DFT results

the Bethe-Salpeter equation (on r2SCAN's bands) gives K3Sn2O3Br [P-3m1] (gap: G0W0) an Eb^BSE (lowest singlet exciton) of 0.442 eV, a splitting between the lowest singlet exciton and the first bright exciton of 0.000 meV, a total oscillator strength f_tot of the first bright exciton of 3.10 per nm³, a f_osc (first bright exciton, optimal polarization) of 4.6 per nm³ and a ΔEST of 439.8 meV. the Bethe-Salpeter equation (on r2SCAN's bands) predicts that FeOCl-type ZrNCl (gap: G0W0) has an Eb^BSE (lowest singlet exciton) of 0.381 eV, an E(first bright exciton) − E(S1) of 0.000 meV, a total oscillator strength f_tot of the first bright exciton of 0.63 per nm³ and a ΔEST of 22.0 meV. the Bethe-Salpeter equation (on r2SCAN's bands) gives ordered Rb0.5Na0.5BH4 [R-3m, No. 166] an Eb^BSE (lowest singlet exciton) of 1.462 eV, an E(first bright exciton) − E(S1) of 242 meV, a total oscillator strength f_tot of the first bright exciton of 0.27 per nm³ and a f_osc (first bright exciton, optimal polarization) of 0.4 per nm³. the Bethe-Salpeter equation (on r2SCAN's bands) gives SbOCl [Pnma, No. 62] an Eb^BSE (lowest singlet exciton) of 0.742 eV, an E(first bright exciton) − E(S1) of 0.000 meV, a total oscillator strength f_tot of the first bright exciton of 1.76 per nm³, a f_osc (first bright exciton, optimal polarization) of 5.3 per nm³ and a ΔEST of 605.8 meV.